Relaxed structures from a DFT study of these cases:
- the N-N pair (interstitial N) in Co (Fm-3m); 108-site supercell
- interstitial N in Co (Fm-3m); 108-site supercell

They can include metastable forms, forms that only their symmetry keeps from distorting, and reference structures, such as a clean host or a free molecule. Many lattices were held, and may come from another functional. Learned potentials proposed many of the starting structures, and made any amorphous part.

A supercell with interstitial N and interstitial N (108 Co and 2 N atoms, net moment 190.3 μB), relaxed in r2SCAN:
110
Lattice="0 -10.5386 0 -10.5386 0 0 0 0 -10.5386" pbc="T T T"
Co -8.792 -10.52 -8.782
Co -1.724 -10.506 -8.782
Co -5.262 -10.405 -8.782
Co -10.528 -8.772 -8.782
Co -7.044 -8.773 -8.782
Co -3.495 -8.763 -8.782
Co -8.792 -7.036 -8.782
Co -5.287 -7.045 -8.782
Co -1.738 -7.035 -8.782
Co -3.52 -5.403 -8.782
Co -10.529 -5.288 -8.782
Co -7.059 -5.302 -8.782
Co -5.383 -3.627 -8.782
N -3.469 -3.556 -8.782
Co -8.801 -3.531 -8.782
Co -1.623 -3.505 -8.782
Co -7.159 -1.764 -8.782
Co -10.52 -1.739 -8.782
N -5.313 -1.713 -8.782
Co -3.399 -1.642 -8.782
Co -10.531 -10.529 -7.015
Co -7.049 -10.515 -7.005
Co -3.492 -10.508 -6.994
Co -8.787 -8.777 -7.015
Co -5.272 -8.768 -7.007
Co -1.746 -8.775 -7.015
Co -10.534 -7.03 -7.015
Co -7.036 -7.033 -7.015
Co -3.51 -7.04 -7.007
Co -8.789 -5.279 -7.015
Co -5.29 -5.3 -6.994
Co -1.733 -5.293 -7.005
Co -10.525 -3.515 -7.007
Co -7.056 -3.534 -6.994
Co -8.796 -1.754 -7.007
Co -1.726 -1.735 -6.994
Co -3.5 -3.526 -6.905
Co -5.282 -1.744 -6.905
Co -8.784 -10.533 -5.262
Co -5.271 -10.525 -5.255
Co -1.748 -10.53 -5.259
Co -10.536 -8.779 -5.262
Co -7.031 -8.78 -5.262
Co -3.509 -8.777 -5.253
Co -8.785 -7.029 -5.262
Co -5.273 -7.03 -5.253
Co -1.751 -7.028 -5.262
Co -10.536 -5.274 -5.262
Co -7.034 -5.277 -5.259
Co -3.511 -5.282 -5.255
Co -8.787 -3.517 -5.253
Co -5.277 -3.521 -5.251
Co -1.743 -3.515 -5.255
Co -10.534 -1.753 -5.253
Co -7.039 -1.755 -5.255
Co -3.505 -1.748 -5.251
Co -10.534 -10.53 -3.513
Co -7.031 -10.533 -3.513
Co -3.509 -10.528 -3.513
Co -8.784 -8.78 -3.513
Co -5.275 -8.777 -3.513
Co -1.748 -8.778 -3.513
Co -10.536 -7.028 -3.513
Co -7.034 -7.03 -3.513
Co -3.507 -7.031 -3.513
Co -8.786 -5.278 -3.513
Co -5.273 -5.28 -3.513
Co -1.751 -5.275 -3.513
Co -10.533 -3.519 -3.513
Co -7.036 -3.517 -3.513
Co -3.509 -3.517 -3.513
Co -8.788 -1.751 -3.513
Co -5.273 -1.752 -3.513
Co -1.746 -1.752 -3.513
Co -8.784 -10.533 -1.764
Co -5.271 -10.525 -1.771
Co -1.748 -10.53 -1.767
Co -10.536 -8.779 -1.764
Co -7.031 -8.78 -1.764
Co -3.509 -8.777 -1.773
Co -8.785 -7.029 -1.764
Co -5.273 -7.03 -1.773
Co -1.751 -7.028 -1.764
Co -10.536 -5.274 -1.764
Co -7.034 -5.277 -1.767
Co -3.511 -5.282 -1.771
Co -8.787 -3.517 -1.773
Co -5.277 -3.521 -1.775
Co -1.743 -3.515 -1.771
Co -10.534 -1.753 -1.773
Co -7.039 -1.755 -1.771
Co -3.505 -1.748 -1.775
Co -3.5 -3.526 -0.121
Co -5.282 -1.744 -0.121
Co -10.531 -10.529 -0.011
Co -7.049 -10.515 -0.021
Co -3.492 -10.508 -0.032
Co -8.787 -8.777 -0.01
Co -5.272 -8.768 -0.019
Co -1.746 -8.775 -0.011
Co -10.534 -7.03 -0.01
Co -7.036 -7.033 -0.011
Co -3.51 -7.04 -0.019
Co -8.789 -5.279 -0.011
Co -5.29 -5.3 -0.032
Co -1.733 -5.293 -0.021
Co -10.525 -3.515 -0.019
Co -7.056 -3.534 -0.032
Co -8.796 -1.754 -0.019
Co -1.726 -1.735 -0.032

A supercell with interstitial N and interstitial N (108 Co and 2 N atoms, net moment 189.9 μB), relaxed in r2SCAN:
110
Lattice="0 -10.5386 0 -10.5386 0 0 0 0 -10.5386" pbc="T T T"
Co -7.142 -8.773 -8.782
Co -3.397 -8.773 -8.782
Co 0 -8.773 -8.782
N -5.269 -8.707 -8.782
Co -8.804 -7.018 -8.782
Co -1.734 -7.018 -8.782
Co -5.269 -6.864 -8.782
Co -7.062 -5.269 -8.782
Co -3.476 -5.269 -8.782
Co 0 -5.269 -8.782
Co -5.269 -3.674 -8.782
Co -8.804 -3.52 -8.782
Co -1.734 -3.52 -8.782
Co -7.142 -1.765 -8.782
N -5.269 -1.831 -8.782
Co -3.397 -1.765 -8.782
Co 0 -1.765 -8.782
Co -8.801 0 -8.782
Co -5.269 0 -8.782
Co -1.737 0 -8.782
Co -8.797 -8.779 -7.013
Co -1.741 -8.779 -7.013
Co -7.052 -7.004 -6.999
Co -3.486 -7.004 -6.999
Co 0 -7.024 -7.015
Co -8.794 -5.269 -7.018
Co -5.269 -5.269 -6.989
Co -1.744 -5.269 -7.018
Co -7.052 -3.535 -6.999
Co -3.486 -3.535 -6.999
Co 0 -3.515 -7.015
Co -8.797 -1.759 -7.013
Co -1.741 -1.759 -7.013
Co -7.066 0 -6.985
Co -3.472 0 -6.985
Co 0 0 -7.019
Co -5.269 -8.773 -6.91
Co -5.269 -1.765 -6.91
Co -7.038 -8.779 -5.254
Co -3.5 -8.779 -5.254
Co 0 -8.781 -5.259
Co -8.79 -7.025 -5.262
Co -1.749 -7.025 -5.262
Co -7.034 -5.269 -5.257
Co -3.505 -5.269 -5.257
Co 0 -5.269 -5.262
Co -8.79 -3.514 -5.262
Co -1.749 -3.514 -5.262
Co -7.038 -1.759 -5.254
Co -3.5 -1.759 -5.254
Co 0 -1.757 -5.259
Co -8.791 0 -5.261
Co -5.269 0 -5.25
Co -1.748 0 -5.261
Co -5.269 -7.018 -5.247
Co -5.269 -3.52 -5.247
Co -8.793 -8.781 -3.513
Co -5.269 -8.773 -3.513
Co -1.746 -8.781 -3.513
Co -7.037 -7.024 -3.513
Co -3.502 -7.024 -3.513
Co 0 -7.023 -3.513
Co -8.789 -5.269 -3.513
Co -5.269 -5.269 -3.513
Co -1.749 -5.269 -3.513
Co -7.037 -3.515 -3.513
Co -3.502 -3.515 -3.513
Co 0 -3.516 -3.513
Co -8.793 -1.757 -3.513
Co -5.269 -1.765 -3.513
Co -1.746 -1.757 -3.513
Co -7.032 0 -3.513
Co -3.506 0 -3.513
Co 0 0 -3.513
Co -7.038 -8.779 -1.772
Co -3.5 -8.779 -1.772
Co 0 -8.781 -1.767
Co -8.79 -7.025 -1.764
Co -5.269 -7.018 -1.779
Co -1.749 -7.025 -1.764
Co -7.034 -5.269 -1.769
Co -3.505 -5.269 -1.769
Co 0 -5.269 -1.763
Co -8.79 -3.514 -1.764
Co -5.269 -3.52 -1.779
Co -1.749 -3.514 -1.764
Co -7.038 -1.759 -1.772
Co -3.5 -1.759 -1.772
Co 0 -1.757 -1.767
Co -8.791 0 -1.765
Co -5.269 0 -1.776
Co -1.748 0 -1.765
Co -5.269 -8.773 -0.116
Co -5.269 -1.765 -0.116
Co -8.797 -8.779 -0.012
Co -1.741 -8.779 -0.012
Co -7.052 -7.004 -0.026
Co -3.486 -7.004 -0.026
Co 0 -7.024 -0.011
Co -8.794 -5.269 -0.008
Co -5.269 -5.269 -0.036
Co -1.744 -5.269 -0.008
Co -7.052 -3.535 -0.026
Co -3.486 -3.535 -0.026
Co 0 -3.515 -0.011
Co -8.797 -1.759 -0.012
Co -1.741 -1.759 -0.012
Co -7.066 0 -0.041
Co -3.472 0 -0.041
Co 0 0 -0.007

A supercell with interstitial N and interstitial N (108 Co and 2 N atoms, net moment 190.9 μB), relaxed in r2SCAN:
110
Lattice="0 -10.5386 0 -10.5386 0 0 0 0 -10.5386" pbc="T T T"
Co -10.526 -10.534 -10.531
Co -8.786 -8.773 -10.537
Co -5.288 -8.751 -10.526
Co -1.731 -8.757 -10.519
Co -3.508 -7.013 -10.531
Co -8.787 -5.274 -10.535
Co -1.748 -5.273 -10.537
Co -1.725 -1.775 -10.526
Co -3.482 -10.508 -10.431
Co -8.793 -10.529 -8.773
Co -1.728 -10.525 -8.766
Co -5.274 -10.422 -8.77
Co -10.532 -8.768 -8.778
Co -7.041 -8.769 -8.778
Co -3.5 -8.754 -8.766
Co -8.79 -7.023 -8.78
Co -5.274 -7.022 -8.777
Co -1.743 -7.019 -8.778
Co -10.536 -5.277 -8.78
Co -7.038 -5.28 -8.78
Co -3.503 -5.28 -8.773
Co -5.269 -3.628 -8.781
Co -8.793 -3.525 -8.78
Co -1.743 -3.528 -8.778
Co -10.535 -1.761 -8.777
Co -7.141 -1.756 -8.781
N -5.27 -1.757 -8.78
Co -3.396 -1.761 -8.77
Co -10.527 -10.533 -7.02
Co -7.053 -10.519 -7.005
Co -3.49 -10.516 -7.003
Co -8.786 -8.772 -7.022
Co -5.273 -8.765 -7.014
Co -1.744 -8.77 -7.022
Co -10.535 -7.022 -7.02
Co -7.034 -7.023 -7.022
Co -3.508 -7.014 -7.02
Co -8.787 -5.275 -7.024
Co -5.277 -5.281 -7.016
Co -1.746 -5.273 -7.022
Co -10.536 -3.521 -7.022
Co -7.05 -3.537 -7.006
Co -3.494 -3.54 -7.005
Co -8.794 -1.764 -7.016
Co -1.739 -1.76 -7.014
Co -5.278 -1.765 -6.907
Co -8.787 -10.535 -5.273
Co -5.28 -10.528 -5.269
Co -1.737 -10.533 -5.278
Co -10.532 -8.774 -5.27
Co -7.033 -8.774 -5.269
Co -3.507 -8.763 -5.278
Co -8.785 -7.023 -5.269
Co -5.272 -7.021 -5.265
Co -1.748 -7.02 -5.27
Co -10.536 -5.272 -5.269
Co -7.034 -5.275 -5.268
Co -3.51 -5.274 -5.273
Co -8.788 -3.521 -5.268
Co -5.275 -3.532 -5.261
Co -1.749 -3.521 -5.269
Co -10.534 -1.76 -5.265
Co -7.045 -1.762 -5.261
Co -3.502 -1.767 -5.269
Co -3.504 -10.53 -3.631
Co -10.526 -10.531 -3.523
Co -7.043 -10.535 -3.525
Co -8.785 -8.774 -3.517
Co -5.288 -8.755 -3.533
Co -1.733 -8.758 -3.532
Co -10.533 -7.02 -3.515
Co -7.036 -7.022 -3.516
Co -3.505 -7.014 -3.523
Co -8.786 -5.273 -3.519
Co -5.275 -5.281 -3.518
Co -1.748 -5.272 -3.517
Co -10.535 -3.523 -3.516
Co -7.038 -3.525 -3.517
Co -3.509 -3.53 -3.525
Co -8.794 -1.762 -3.518
Co -5.292 -1.779 -3.536
Co -1.729 -1.776 -3.533
Co -8.786 -10.534 -1.762
Co -5.386 -10.534 -1.769
Co -10.528 -8.77 -1.759
Co -7.039 -8.767 -1.761
Co -3.513 -8.667 -1.757
Co -8.785 -7.018 -1.759
Co -5.279 -7.015 -1.766
Co -1.745 -7.015 -1.759
Co -10.531 -5.272 -1.759
Co -7.04 -5.276 -1.761
Co -3.509 -5.273 -1.762
Co -8.789 -3.527 -1.761
Co -5.282 -3.541 -1.772
Co -1.741 -3.526 -1.761
Co -3.508 -1.873 -1.769
Co -10.528 -1.766 -1.766
Co -7.054 -1.77 -1.772
N -3.512 0.001 -1.759
Co -1.641 -0.001 -1.757
Co -5.3 -1.787 -0.107
Co -7.057 -10.52 -0.012
Co -10.534 -7.021 -0.004
Co -7.035 -7.022 -0.001
Co -5.274 -5.282 -0.007
Co -10.535 -3.522 -0.001
Co -7.051 -3.538 -0.019
Co -3.494 -3.544 -0.012
Co -8.795 -1.761 -0.007

A supercell with interstitial N and interstitial N (108 Co and 2 N atoms, net moment 191.1 μB), relaxed in r2SCAN:
110
Lattice="0 -10.5386 0 -10.5386 0 0 0 0 -10.5386" pbc="T T T"
Co -8.797 -8.777 -10.531
Co -1.741 -8.777 -10.531
Co -7.05 -7.003 -10.522
Co -3.488 -7.003 -10.522
Co 0 -3.516 -10.537
Co -5.269 -8.763 -10.429
Co -8.797 -10.531 -8.777
Co -1.741 -10.531 -8.777
Co -5.269 -10.429 -8.763
Co -7.047 -8.769 -8.769
Co -3.492 -8.769 -8.769
Co 0 -8.774 -8.774
Co -8.796 -7.022 -8.778
Co -5.269 -7.01 -8.768
Co -1.743 -7.022 -8.778
Co -7.041 -5.275 -8.776
Co -3.497 -5.275 -8.776
Co 0 -5.275 -8.78
Co -5.269 -3.63 -8.767
Co -8.797 -3.523 -8.78
Co -1.741 -3.523 -8.78
Co -7.143 -1.759 -8.78
N -5.269 -1.753 -8.786
Co -3.395 -1.759 -8.78
Co 0 -1.758 -8.781
Co -7.05 -10.522 -7.003
Co -3.488 -10.522 -7.003
Co -8.796 -8.778 -7.022
Co -5.269 -8.768 -7.01
Co -1.743 -8.778 -7.022
Co -7.037 -7.02 -7.02
Co -3.501 -7.02 -7.02
Co 0 -7.021 -7.021
Co -8.792 -5.27 -7.022
Co -5.269 -5.273 -7.011
Co -1.747 -5.27 -7.022
Co -7.052 -3.533 -7.006
Co -3.486 -3.533 -7.006
Co 0 -3.516 -7.022
Co -8.797 -1.759 -7.016
Co -1.741 -1.759 -7.016
Co 0 -0.002 -7.022
Co -5.269 -1.772 -6.909
Co -7.041 -8.776 -5.275
Co -3.497 -8.776 -5.275
Co 0 -8.78 -5.275
Co -8.792 -7.022 -5.27
Co -5.269 -7.011 -5.273
Co -1.747 -7.022 -5.27
Co -7.036 -5.269 -5.269
Co -3.503 -5.269 -5.269
Co 0 -5.269 -5.269
Co -8.792 -3.516 -5.268
Co -5.269 -3.528 -5.265
Co -1.747 -3.516 -5.268
Co -7.041 -1.763 -5.264
Co -3.497 -1.763 -5.264
Co 0 -1.759 -5.264
Co -8.792 0 -5.269
Co -5.269 0 -5.269
Co -1.747 0 -5.269
Co -5.269 -8.767 -3.63
Co 0 -10.537 -3.516
Co -8.797 -8.78 -3.523
Co -1.741 -8.78 -3.523
Co -7.052 -7.006 -3.533
Co -3.486 -7.006 -3.533
Co 0 -7.022 -3.516
Co -8.792 -5.268 -3.516
Co -5.269 -5.265 -3.528
Co -1.747 -5.268 -3.516
Co -7.037 -3.518 -3.518
Co -3.501 -3.518 -3.518
Co 0 -3.518 -3.518
Co -8.796 -1.761 -3.516
Co -5.269 -1.771 -3.528
Co -1.743 -1.761 -3.516
Co -7.05 -0.017 -3.535
Co -3.488 -0.017 -3.535
Co -7.143 -8.78 -1.759
N -5.269 -8.786 -1.753
Co -3.395 -8.78 -1.759
Co 0 -8.781 -1.758
Co -8.797 -7.016 -1.759
Co -1.741 -7.016 -1.759
Co -5.269 -6.909 -1.772
Co -7.041 -5.264 -1.763
Co -3.497 -5.264 -1.763
Co 0 -5.264 -1.759
Co -8.796 -3.516 -1.761
Co -5.269 -3.528 -1.771
Co -1.743 -3.516 -1.761
Co -7.047 -1.769 -1.769
Co -3.492 -1.769 -1.769
Co 0 -1.764 -1.764
Co -5.269 -0.109 -1.775
Co -8.797 -0.008 -1.761
Co -1.741 -0.008 -1.761
Co -5.269 -1.775 -0.109
Co 0 -7.022 -0.002
Co -8.792 -5.269 0
Co -5.269 -5.269 0
Co -1.747 -5.269 0
Co -7.05 -3.535 -0.017
Co -3.488 -3.535 -0.017
Co -8.797 -1.761 -0.008
Co -1.741 -1.761 -0.008
Co -7.065 0 0
Co -3.473 0 0
Co 0 0 0
